First-principles data

SrSn4Te5 (space group Immm, No. 71)
functional: r²SCAN+rVV10
remark: has imaginary modes
most imaginary phonon frequency: -32 cm-1
highest phonon frequency: 169 cm-1
highest longitudinal phonon frequency at gamma: 169 cm-1